Simulation summary

H2O on unpassivated, bare Ag(111), undissociated, 0.87 molecules/nm² / r2SCAN+rVV10 / shortest bond from adsorbate O to surface Ag: 2.54 Å / largest change in O-H bond length on adsorption: 0.005 Å
reaction Al(CH3CH(CH2)CH3)3* → Al(CH3CH(CH2)CH3)2* + CH3CH(CH2)CH3* on Al/Ni-terminated NiAl(110) precovered with 3.0 (Cp) per nm², periodic surface cell of 1.64 square nanometres / RPBE//rev-vdW-DF2 (remark: the barrier may be too high, as the path starts above the reactants' lowest state; the saddle has no imaginary mode on a rigid slab; it binds differently on the clean surface) / energy of the transition state less that on the clean surface, both relative to the gas: 2.63 eV
RuH(PF3)2* → Ru(PF3)2* + H* step on ruthenium/silicon-terminated CsCl-type RuSi(110) / optB88-vdW//rev-vdW-DF2 (remark: this method puts whole depositions too far uphill) / reaction energy (each species adsorbed separately): 0.25 eV
zinc-blende GaP [F-43m], interstitial Cl / HSE06 / distance from the Cl atom to its nearest neighbour, P (charge +1): 2.17 Å / distance from the Cl atom to its nearest neighbour, Ga (charge -1): 2.40 Å
the gas-phase dissociation Fe(allyl)⁺ → Fe⁺ + allyl / ωB97M-V//ωB97X-D3(BJ) (remark: not checked against measurements; a ground state's spin is unsure; spin-contaminated) / dissociation energy at 0 K: 2.79 eV
phosphorus-doped oxide (PSG) with 1 P per 8 Si (Si32P4O74 cell), one Cl2 molecule, passing through a ring of 9 Si and 9 O at one periodic cell's bottleneck, centred 1.74 Å from the nearest atom of the undisturbed structure, closest contact 2.64 Å between Cl of the gas and O of the glass / transition-state theory on r2SCAN+rVV10 (remark: not checked against measurements; the glass is a bond-switching model; uncertain by an order of magnitude or more; a real film may be far more permeable) / log10 of the permeability in mol/(m s Pa) (that cell's, dilute gas, 25 °C): -41.5 / log10 of the permeability in mol/(m s Pa) (that cell's, dilute gas, 200 °C): -32.1 / log10 of the permeability in mol/(m s Pa) (that cell's, dilute gas, 400 °C): -27.2 / log10 of the permeability in mol/(m s Pa) (that cell's, dilute gas, 900 °C): -22.2
the reaction Nb(CH3)Cl2* → NbCl2* + CH3* on Si-terminated NbSi2(10-12) / rev-vdW-DF2 (remark: this method missed its lab check; the surface itself rearranges) / activation barrier from the adsorbed reactant: 0.70 eV
isolated neutral Na–Zr atom pair, head-on impact, CM-frame energies, lowest electronic state obtained / scalar-relativistic ωB97M-V (remark: not checked against measurements) / distance of closest approach (at 1 eV): 2.180 Å / distance of closest approach (at 3 eV): 1.895 Å / distance of closest approach (at 10 eV): 1.561 Å / distance of closest approach (at 30 eV): 1.274 Å / distance of closest approach (at 100 eV): 0.949 Å / distance of closest approach (at 300 eV): 0.699 Å